DFT results

[ωB97X-D3(BJ)] the gas-phase ligand exchange Sb(N(CH3)2)3 + Al(CH3)3 → Sb(N(CH3)2)2(CH3) + Al(N(CH3)2)(CH3)2: reacting Sb-N bond length in reactant 1 = 2.01 Å, first-reactant Mayer bond order for the Sb–N bond that undergoes reaction = 0.89, Sb Hirshfeld charge (first reactant) = 0.45 e, reacting Al-C bond distance in reactant 2 = 1.96 Å, Mayer bond order of the reacting Al-C bond in the second reactant = 1.05, Hirshfeld partial charge on the Al atom of the second reactant = 0.59 e